First-principles data

formula  symmetry  case  method  remark  result
GaSe homobilayer, both layers in the same orientation, stacked AbbA AbbA  -  under 8 GPa of vertical compressive stress, atomic planes lettered upward, capitals mark anions  DFT-LDA  not checked against measurements  energy (enthalpy) relative to AbbA BccB stacking 462.42 meV per unit cell; interlayer spacing between the facing atomic planes 3.172 Å
reaction TiI4* → TiI3* + I* on C54-TiSi2(131)  -  -  non-spin-polarized r2SCAN+rVV10//rev-vdW-DF2  the same calculation in rev-vdW-DF2 missed its lab check; these minima needn't be the lowest  forward barrier from the local minimum just before the transition state 0.008 eV; reverse barrier from the local minimum just after the transition state 0.374 eV
cubic yttrium(III) oxide  Ia-3, cubic  silicon-vacancy pair (SiY–VO), charge -1, C1 symmetry, atom: the defect's Si, with 2 O and 2 Y as neighbours  r²SCAN  -  single-atom (Einstein) wavenumber (stiffest axis, with all other atoms held) 478 cm-1; single-atom (Einstein) wavenumber (middle axis, with all other atoms held) 427 cm-1; single-atom (Einstein) wavenumber (softest axis, with all other atoms held) 297 cm-1
magnesium monoxide  -  zirconium replacing magnesium (ZrMg), charge state +1, 1 unpaired electron, free-carrier scattering neglected, defect concentration 1 × 10²⁰ cm⁻³  PBEsol (partly with r2SCAN force constants) + T-matrix and Boltzmann transport  the same calculation in r2SCAN missed its lab check on dopants that give free carriers; leaves out scattering by the defect's spin or reorientation; sensitive to a small gap between the defect's levels  lattice thermal conductivity at 300 K (with only the defect's mass change) 44.8 W/(m K)
platinum dialuminide  Fm-3m, cubic  CaF2 prototype, tensile axis ∥ [111], constant hydrostatic P = 4 GPa, other σij relaxed, σ = ε = 0 under pressure alone  RPBE  -  true tensile stress (at 1% tensile strain) 1.20 GPa; true tensile stress (at 2.5% tensile strain) 2.80 GPa; true tensile stress (at 5% tensile strain) 5.52 GPa; true tensile stress (at 7.5% tensile strain) 7.89 GPa; true tensile stress (at 10% tensile strain) 9.85 GPa; true tensile stress (at 12.5% tensile strain) 11.2 GPa
H-covered Si(110)  -  reaction H* + H* → H2(g) (recombinative desorption) at two top atoms that face each other across a trough (Si-H and Si-H), 1.25 nm² cell  transition-state theory on rev-vdW-DF2//r2SCAN+rVV10  r2SCAN+rVV10 missed its lab check on barriers  log10 of the rate constant of crossing the barrier in s⁻¹ (400 °C) -2.5; log10 of the rate constant of crossing the barrier in s⁻¹ (600 °C) 1.5; log10 of the rate constant of crossing the barrier in s⁻¹ (800 °C) 4.0; log10 of the rate constant of crossing the barrier in s⁻¹ (1000 °C) 5.7
aluminium arsenide  -  tellurium-vacancy pair (TeAs–VAs), charge-state-specific ground-state geometry  DD-r2SCAN  the pair may not be bound; not checked against measurements  relaxation volume (charge +2, Fermi level at the valence band top) 3.6 Å³; relaxation volume (charge +2, Fermi level at the conduction band bottom) -2.2 Å³; slope of the formation energy with tensile biaxial strain in the (001) plane (charge +2, Fermi level at the valence band top, minimum over orientations) -39 meV/%; slope of the formation energy with tensile biaxial strain in the (001) plane (charge +2, Fermi level at the valence band top, maximum over orientations) 23 meV/%; slope of the formation energy with tensile strain under uniaxial stress along [110] (charge +2, Fermi level at the valence band top, minimum over orientations) -31 meV/%; slope of the formation energy with tensile strain under uniaxial stress along [110] (charge +2, Fermi level at the valence band top, maximum over orientations) 54 meV/%
tungsten hemicarbide  P-31m, trigonal  oxygen diffusing interstitially, highest saddle point along the three-dimensional migration path, O adjacent to 4 W and 3 C  r²SCAN  -  vibrational energy ħω of O in the fixed host (lower of two modes across the path) 85 meV; vibrational energy ħω of O in the fixed host (higher of two modes across the path) 91 meV
Co diffusion along the coincidence interface of Ru(0001) with Si-terminated 3C-SiC(111)  -  near-coincidence 4:3 cell, rotated through 30°, SiC layer under 1.4% and 1.4% in-plane strain  GGA-PBEsol  the same calculation in r2SCAN missed its lab check; an idealized interface  segregation energy from its most stable site in bulk Ru (negative if bound) -0.31 eV
substitutional Zr on the Rh site at the Σ3 (112)[1-10] symmetric tilt grain boundary of CsCl-type RhAl  -  solute concentration at the boundary of 1 atom/0.87 nm²  r²SCAN  not checked against measurements  Rice-Wang change in the work of separation per solute atom (negative if embrittling) (solute at its most stable site on either fracture surface) -1.65 eV; change in the work of separation per area (solute at its most stable site on either fracture surface) -0.30 J/m²; free-surface segregation energy from a substitutional site in bulk RhAl (negative if bound) (solute at its most stable site on either fracture surface) -3.04 eV
amorphous gallium zinc oxide with an atomic Ga:Zn ratio of 2:1  -  O atom (bonded to 2 Ga and 2 Zn; 2.10 Å from the defect) at interstitial H (charge +1; as a hydroxyl; nearest metals Ga at 2.3 Å, Zn at 2.6 Å, Zn at 2.6 Å, Ga at 3.0 Å and Zn at 3.3 Å)  HSE06 on r2SCAN geometries  such values missed their lab check; a learned potential made the glass; the sign means little, as η is near 1  quadrupole coupling C_Q of ¹⁷O -3.52 MHz
vitreous La2Si2O7  -  reaction La-O + HCl → La-Cl + H-O of one molecule with one La-O bond, at one representative 2.46 Å La–O bond, attacked La coordinated by 6 O, leaving O by 1 Si and 2 La at 120° and 132° to that bond  rev-vdW-DF2 on r2SCAN+rVV10 geometries  the same calculation in r2SCAN+rVV10 missed its lab check on reaction energies; a learned potential made the glass; other bonds change too; the search is unsure in glasses with a metal; the molecule falls apart with no barrier  reaction energy (from the free gas and the empty glass, negative if favourable) 0.05 eV
an S vacancy with added 2 F near the interface of amorphous HfO2 on monolayer MoS2  -  1.5 Å into the monolayer MoS2 from interface 1  HISS  one site in one model; one charge is only metastable; includes a wider rearrangement of the stack; the same calculation in HSE06 missed its lab check  transition level above valence band of monolayer MoS2 (+1/0) -0.78 eV
amorphous In-Ga-Zn oxide (In:Ga:Zn = 1:2:1)  -  Ga atom (bonded to 5 O; to 4 O without the defect; 3.02 Å from the defect) at an O vacancy with one H 3.9 Å away (charge -1; as H on metal; the missing O was bonded to 1 In and 2 Ga; the metals nearest to the vacant site are In at 1.4 Å, Ga at 1.7 Å, Zn at 2.2 Å, Ga at 2.8 Å and Zn at 3.6 Å)  r²SCAN  such values missed their lab check; a learned potential made the glass; metals trap two of the electrons, and in HSE06 such forms are almost never as stable as charge +1  quadrupole coupling C_Q of ⁷¹Ga -12.5 MHz; field-gradient asymmetry η 0.65
HfO2 (amorphous) contacted on both sides by TiN(001)  -  N atom (bonded to 6 Ti at 2.08 to 2.11 Å; 3.0 Å from the defect's centre; 2.1 Å into the electrode from the electrode's other outer plane) at O on N's site (4.2 Å into the electrode from the electrode's outer plane) in a stack  PBEsol ΔSCF on r2SCAN geometries  atoms' shifts narrowly missed their lab check; one small model of the interface; the stack has a lower, rebuilt form  core-level N 1s binding energy (from the Fermi level, calibrated to one measured line) 397.62 eV; core-level N 1s binding-energy shift (relative to the mean line inside the electrode without the defect) 0.26 eV; initial-state part of the N 1s shift (relative to the mean line inside the electrode without the defect) 0.18 eV; final-state (screening) part of the N 1s shift (relative to the mean line inside the electrode without the defect) 0.08 eV
4H-carborundum  -  iridium interstitial (Ir_{i}), 4H polytype, charge 0, spin 1/2, about C1 symmetry, nucleus: C with 4 Si at 1.88 to 1.90 Å, 3.01 Å from the atom with the most spin  HSE  -  isotropic ¹³C hyperfine coupling a 22.5 MHz; axial ¹³C hyperfine coupling b (A∥ = a + 2b) 2.61 MHz; net spin on the atom (in its Voronoi cell) 0.027 electrons; net s spin on the atom (in its PAW sphere) 0.003 electrons; net p spin on the atom (in its PAW sphere) 0.013 electrons
reaction Hf(NH2)CpCl2* → HfCpCl2* + NH2* on Hf/N-terminated HfN(100)  -  -  rev-vdW-DF2  this method missed its lab check  activation barrier from the adsorbed reactant 0.87 eV
the gas-phase dissociation Ge(hmds)(OH)⁺ → Ge(hmds)⁺ + OH  -  hmds: bis(trimethylsilyl)amido  ωB97M-V//ωB97X-D3(BJ)  not checked against measurements  dissociation energy at 0 K 1.94 eV
monoclinic HfO2(001) between Ti3AlC(001) electrodes  -  Al atom (bonded to 8 Ti at 2.63 to 2.84 Å and 1 Nb at 2.65 Å; bonded to the added Nb; 0.3 Å into the electrode from the electrode's outer plane) at Nb on Hf's site (2.2 Å into the monoclinic HfO2(001) from the electrode's outer plane) in a stack  r2SCAN ΔSCF  atoms' shifts narrowly missed their lab check; one small model of the interface; the stack's own moments are left out; the frozen core made Al's shifts 12% off in test molecules  core-level Al 2p binding-energy shift (relative to the mean line inside the electrode without the defect) -0.75 eV
amorphous Ga-Zn oxide (Ga:Zn = 1:5)  -  O atom (neighbours Zn at 1.94 Å (which has 3 O), Zn at 1.95 Å (4 O), Zn at 1.98 Å (4 O), Zn at 2.02 Å (4 O); 2.9 Å from the defect) at an O vacancy holding one H (charge 0; as H on metal; the missing O was bonded to 1 Ga and 2 Zn; nearest metals Ga at 1.6 Å, Zn at 1.9 Å, Zn at 1.9 Å, Zn at 2.9 Å and Ga at 3.2 Å)  HSE06 on r2SCAN geometries  not checked against measurements; a learned potential made the glass; it may ionize in a larger cell; this form is never the stable one in HSE06  isotropic ¹⁷O hyperfine coupling -55.7 MHz; principal ¹⁷O hyperfine value (smallest in size) -44.8 MHz; principal ¹⁷O hyperfine value (middle in size) -45.0 MHz; principal ¹⁷O hyperfine value (largest in size) -77.3 MHz
gallium monoarsenide  -  titanium interstitial (Ti_{i}), charge +1, spin 3/2, about Td symmetry, nucleus: Ga with 4 As at 2.45 to 2.46 Å, 8.39 Å from the atom with the most spin, mean of 24 alike  PBEsol on HSE06 geometries  -  net spin on the atom (in its Voronoi cell) 0.002 electrons
the reaction Ru(Me-amd)2(CO)2(g) + 3/2 SiH4(g) → Ru(s) + 3/2 SiH3N(C(CH3)(NCH3))(CH3)(g) + 1/2 C2H6(g) + CH2NH(g) + 2 CO(g)  -  Me-amd: N,N'-dimethylacetamidinate  ωB97M-V with measured sublimation enthalpies  this method missed its lab check  reaction enthalpy at 298 K 0.07 eV
Ge(100)-2×1 surface saturated with H–Ge–Ge–OH dimers, all oriented the same way within a row  -  C atom (in C8H25HfN4; bonded to 3 H and N; C-N 1.45 Å; one of 4 alike) of reacted Hf(NMe2)4 (turned into C8H26HfN4O (with H2O from the slab, on Ge and O)), coverage 0.78 × 10¹⁴ cm⁻²  HSE06 ΔSCF on r2SCAN+rVV10 geometries  its lab check passed, but had no case like this; other products may be lower  core-level C 1s binding energy (from the vacuum level of the adsorbate-free surface, calibrated to one measured line) 289.77 eV
clean Ir(111)  -  band of the antisymmetric C-H stretch of CH3 bonded to Pt (4 modes per cell) at the reacting site after the step Pt(MeCp)Me3 → Pt(MeCp)Me2* + Me*, 1.0 nm² per periodic cell  GGA-PBEsol  not checked against measurements; other bonds also changed, which the equation doesn't show; the product may have lower forms  infrared intensity (per cell, field normal to the surface) 16 km/mol